DFT results

Formula & Space group & System & Method & Remark & Surface energy γ [J/m2] \\
\hline
Ga₄ZnMg₂ (101) surface & I4/mmm, #139 & - & r²SCAN & - & 0.77 \\
Hf₂C (0001) surface & R3̄m, #166 & - & r²SCAN+D4 & - & 1.95 \\
zinc bromide (010) surface & Ibam, #72 & - & r²SCAN+rVV10 & - & 0.10 \\
Rh₅Si₃ (010) surface & Pbam, #55 & - & GGA-PBEsol & - & 2.27 \\
Sc2Pt2SnTe & I-42d & (001) surface & r²SCAN & - & 1.36 \\
V₄Nb₅O₁₂ (103) surface & Pmn2₁, #31 & - & r²SCAN+U & may be polar & 1.66 \\
Sn4S5 & I4/m & (001) surface & r²SCAN+rVV10 & - & 0.34 \\
Rb₂WO₆Te (110) surface & P2₁3, #198 & - & r²SCAN & perhaps lowered by a distortion & 0.42 \\